Computed values

amorphous Al2O3 surface at a coverage of 7.2 OH per nm², F atom (in ClF; bonded to Cl) of reacted ClF3 (split into ClFO (with O from the slab, with no bond to the surface) and 2 × F (on Al)), coverage 0.90 per nm² / r²SCAN ΔSCF on r²SCAN+rVV10 geometries (remark: not checked against measurements; one small patch, and a learned potential made the glass; the surface is metastable, as it has a lower form; other products may be lower) / initial-state effect on the fluorine 1s binding-energy shift with respect to F bound to Cl in gas-phase ClF3, an average over 3 such atoms -0.55 eV
zinc-blende ZnTe, silicon dopant on a tellurium site, charge -2, no free-carrier scattering, 1e20 defects/cm³ / PBEsol (partly with r²SCAN force constants) + T-matrix and Boltzmann transport (remark: the same calculation in r2SCAN missed its lab check on dopants that give free carriers; the defect's scattering is probably a little low; the change in the bonds probably reaches beyond the atoms calculated) / relative reduction in κph (300 K) 27 % / increase in thermal resistivity at 300 K 17 m K/kW
amorphous phase of In-Ga-Zn-O with 10:1:1 cation stoichiometry, O atom (bonded to 3 In; 3.66 Å from the defect) at interstitial H (charge -1; as H on metal; nearest metals In at 1.8 Å, Ga at 2.3 Å, In at 2.9 Å, In at 2.9 Å and In at 3.7 Å) / HSE06 on r²SCAN geometries (remark: such values missed their lab check; a learned potential made the glass; usually not the lowest form at this charge) / ¹⁷O quadrupole coupling constant (C_Q) 5.19 MHz
a-In2O3, reaction In-O + HBr → In-Br + H-O of one molecule with one In-O bond, at one 2.23 Å bond picked as typical, with the attacked In bonded to 6 O, and the leaving O to 4 In at angles of 101°, 103° and 114° to the bond / r²SCAN on r²SCAN+rVV10 geometries (remark: the same calculation in r2SCAN+rVV10 missed its lab check on reaction energies; a learned potential made the glass; other bonds change too; the search is unsure in glasses with a metal; the molecule falls apart with no barrier; the attacked bond doesn't fully break; the gap nearly closes, so one determinant may be unreliable) / product-state energy with the free molecule plus empty glass as the zero of energy (negative = more stable) 1.96 eV
monoclinic ZrO2 (space group P21/c), Sr on Zr's site next to Ta on Zr's site, charge 0, spin 1/2, about C1 symmetry, nucleus: Zr with 7 O at 2.04 to 2.24 Å, 3.13 Å from the atom with the most spin / r²SCAN on HSE06 geometries (remark: this charge is never the stable one; the isotropic part lacks core polarization; in a test radical the isotropic part was over 25% off the all-electron value) / ⁹¹Zr anisotropic hyperfine coupling constant b (A∥ = a + 2b) 0.23 MHz
wurtzite GaN (space group P6_3mc, No. 186), osmium dopant on a gallium site, charge +3, spin 1, about C3v symmetry, nucleus: N with 1 Os at 1.88 Å and 3 Ga at 2.08 Å, 1.88 Å from the atom with the most spin / DD-PBE0 on HSE06 geometries / a_iso(¹⁴N) 0.88 MHz / dipolar hyperfine coupling T of ¹⁴N (A∥ = A_iso + 2T) -2.59 MHz / ¹⁴N nuclear quadrupole coupling constant 1.24 MHz / spin density integrated over the atom's Voronoi cell 0.168 electrons
a free-standing (-111) film of 6 cation layers cut from monoclinic (P21/c) Hf0.5Zr0.5O2, Hf and Zr in alternate planes, bare, doped with 1 Ba for Hf and 1 O vacancy per 44 Å² cell, dopants in the outermost cation layer / r²SCAN+rVV10 (remark: this method missed its lab check) / E_seg of Ba referenced to the middle of the film, negative = favorable -3.058 eV per Ba
zinc-blende CdTe (space group F-43m), Pb on Cd's site / r²SCAN+rVV10 with HSE06 band edges (remark: spin-orbit coupling matters here, and is left out; a charge may not be stable) / ε(2+/1+) − Ev 0.02 eV / Ec − ε(2+/1+) 1.55 eV